First-principles data

[DFT-r2SCAN] PbSnPd4Sc4 (space group P4/mnc): volume = 19.3 Å³/atom
[DFT-r2SCAN] Ag2SrBaO8 (space group P1): volume = 15.1 Å³/atom
[r2SCAN+D3(BJ)] V5S4Se6 (space group P3m1): volume = 18.5 Å³/atom
[MACE-MPA-0 (machine-learned potential)] SnCu3Pt4 (space group I4/mmm): volume = 14.8 Å³/atom
[DFT-PBEsol] NaCsBr2 (space group P4/nmm), -0.75% (001) biaxial strain: volume = 37.1 Å³/atom
[PET-OMat-S (machine-learned potential)] ZnHgCd4Te6 (space group P3m1): volume = 35.3 Å³/atom
[DFT-PBEsol] NiUP2 (space group P4/nmm), +0.5% (001) biaxial strain: volume = 15.3 Å³/atom
[PET-OMAD-S (machine-learned potential)] CdBr2 (space group I-42d): volume = 34.4 Å³/atom